Simulation summary

Calculations on Ba2CuZn3Ga4 in P-4m2, #115 with r²SCAN yield a reflection dip wavelength λ_dip of 510 nm and a dip reflectivity R_dip of 50 %.

Calculations on Cd2GeSe4 in I-42m, #121 with r2SCAN+rVV10 yield an electron DOS effective mass of 0.20 m0, a conduction band effective density of states N_c at 300 K of 2.2e+18 cm^-3, a gap to the next-higher conduction band of 1.17 eV, an effective mass of a hole (m*_h) of 1.1 m0, a DOS effective mass m*_DOS (holes) of 1.9 m0 and an effective density of states in the valence band at 300 K of 6.5e+19 cm^-3.

Calculations on LiC2HO4·H2O in P1, #1 with r²SCAN yield a calculated change in band gap per unit volumetric strain of 0.96 eV and a calculated volume deformation potential of the minimum direct band gap of 1.32 eV.

Calculations on Sc3RuZn2 in Cmmm, #65 with r²SCAN yield an ε′(633 nm) of 4.6 and an ε_2 at 633 nm of 18.

Calculations on RbTl2RuF8 in P2/m, #10 with r2SCAN shifted to the HSE06 gap yield a n_∞ of 1.95, an electronic part of the relative permittivity (ε_el) of 3.80, a refractive index at 589 nm of 1.69, a long-wavelength refractive-index anisotropy of 0.288, a birefringence at a wavelength of 589 nm of 0.201 and a direct absorption edge (α = 1 μm⁻¹) of 1.17 eV.

Calculations on CsLiNpBr6 in P-31c, #163 with r2SCAN+rVV10 yield an electron effective mass of 41.00 m0.

Calculations on LiCrZrS4 in Imma with r²SCAN yield an electron effective mass of 0.65 m0.

With r²SCAN, we obtain for CaScSn6 in P4/mmm, #123 an ε_2 at 3 eV excluding the intraband (Drude) term of 12 and an ε_2 at 5 eV excluding the intraband (Drude) term of 5.9.